Formula  Symmetry  Method  Calculated band gap [eV]  measured
tetragonal GaOSc  No. 129  r2SCAN  0.00  -
Eu3Hf3Sb4  P-31m  r2SCAN  0.00  -
NiAs-type NiBi  P63/mmc  r2SCAN+rVV10  0.00  band gap = 0 eV (B8_1, a metal, no gap)
monoclinic F5Mn2  No. 12  r2SCAN+U  0.84  -
MgCoTe3  P4/mmm  r2SCAN+rVV10  0.00  -
tetragonal N2ThTi6  No. 139  r2SCAN  0.00  -
rhombohedral MgMo2N4  No. 166  r2SCAN  1.26  -
Ag2MgSnS4  P-42m  HSE06  1.59  -